Computed values

Calculations on the (110) face of rock-salt magnesium oxide (15.0 Å slab) with rigid-ion Morse (force field) yield an E_surf of 2.02 J/m2. As measured, MgO (Fm-3m) has a mean surface energy of 1 J/m² (298 K, in vacuum).